Computed values

formula & symmetry & case & theory & remark & hole mass (harmonic mean over directions) [m_e] \\
\hline
CsRbSnBr3I3 & C2 & - & PBEsol & doubtful: the gap is so narrow that the bands may be inverted & 0.642 \\
GeSnSiN$_4$ & I2$_1$2$_1$2$_1$ & - & PBEsol & doubtful & 1.742 \\
orthorhombic GeSe & - & 2D sheet, 3 layers & rev-vdW-DF2 & doubtful & 0.243 \\
ordered AlP$_{0.4}$As$_{0.6}$ & Imm2 & - & PBE+D4 & - & 0.288 \\
2H-WSSe & - & 2D sheet, 1 layer & PBE+D3(BJ) & - & 0.469 \\
Al5PAs4 & Imm2 & - & r²SCAN & - & 0.282 \\
TlAg$_3$Se$_2$ & C2/m & - & PBE & - & 0.297 \\
Pb2SeSO6 & Pm & - & WC & - & 1.721 \\
Ga$_3$Te$_2$S & C2/m & - & PBE+D3(BJ) & - & 0.383 \\
Ga$_2$AlInO$_6$ & R3 & - & PBE & doubtful & 1.468 \\
ordered In$_{0.2}$Ga$_{0.8}$P & R3m & - & PBEsol & - & 0.250 \\
NaLi3Ta2Nb2O12 & Cm & - & PBE & doubtful & 3.735 \\